DFT results

crystal & symmetry & case & theory & remark & result \\
\hline
NiSi & Pmmn & - & DFT (PBE) & - & electronic DOS in a window of about ±0.2 eV centered on the Fermi energy 0.288 states/eV per atom; average band velocity magnitude at E_F 5.779 10⁵ m/s; relative energy E_rel (reference: P213 structure) -48.88 meV atom⁻¹ \\
orthorhombic Cu2GeSe3 & Imm2 & -1.5% biaxial strain in the (001) plane, other dimensions held & r2SCAN meta-GGA & - & electronic DOS in a window of about ±0.2 eV centered on the Fermi energy 0.112 states/eV per atom; E_strained − E_unstrained 5.008 meV atom⁻¹; average in-plane normal stress (+ tensile, − compressive) -2.381 GPa \\
ordered Ge0.5Si2Sn0.5C2 & P3m1 & under an applied pressure of 2 GPa & GFN1-xTB (tight binding) & - & electronic DOS in a window of about ±0.2 eV centered on the Fermi energy 0.327 states/eV per atom \\
WAs & I41md & - & DFT-LDA & - & electronic DOS in a window of about ±0.2 eV centered on the Fermi energy 0.620 states/eV per atom; average band velocity magnitude at E_F 4.136 10⁵ m/s \\
TmZrSb & I4/mmm & - & DFT (PBEsol) & - & electronic DOS in a window of about ±0.2 eV centered on the Fermi energy 3.891 states/eV per atom; spin polarisation near the Fermi level -76.12 %; maximum atom-resolved spin moment 1.284 μ_B \\
ZrHfSe4 & P4/mmm & - & r2SCAN meta-GGA & doubtful & electronic DOS in a window of about ±0.2 eV centered on the Fermi energy 0.208 states/eV per atom \\
PbSnS3 & R3m & +2.4% biaxial strain in the (0001) plane & rev-vdW-DF2 & doubtful: the average over energy may be far from the value at the Fermi level itself, and can even change the other way & electronic DOS in a window of about ±0.2 eV centered on the Fermi energy 0.175 states/eV per atom \\
TaWSi2 & P-6m2 & - & PW91 & - & electronic DOS in a window of about ±0.2 eV centered on the Fermi energy 0.508 states/eV per atom; average band velocity magnitude at E_F 4.578 10⁵ m/s \\